According to r2SCAN+rVV10, a perovskite cell of 8 KTaO3 units with 2 of its potassium atoms replaced by sodium (one quasi-random cell, stress-free, space group P4/mmm) (remark: not checked against measurements; its symmetry isn't settled) has a calculated energy gap of 2.66 eV.

According to HSE06 on r2SCAN+rVV10 geometries, polar orthorhombic (Pca21) HfO2 with uncompensated vacancies on 3.12% of the O sites ((111) film at +2% biaxial strain, Hf32O62 cell, uniform polarization reversal with the polar and spacer layers swapping roles) (remark: another path to the same state is lower) has a calculated energy gap (at the transition state) of 2.34 eV.

According to HSE06 on r2SCAN+rVV10 geometries, anatase TiO2 with 1 Lu for Ti and 1 F for O in 16 formula units (lowest arrangement found, stress-free, space group Pm) (remark: not checked against measurements; 4f levels left out) has a calculated energy gap of 3.72 eV.

At the r2SCAN+rVV10 level, layered hexagonal GaN alloyed with Lu (33.3% of the cation sublattice), flat layers imposed (clamped to the wurtzite phase's (0001) plane at -2% biaxial strain, one quasi-random Ga32Lu16N48 cell) (remark: the same calculation in HSE06 missed its lab check) shows a calculated energy gap (counting any defect levels) of 1.93 eV.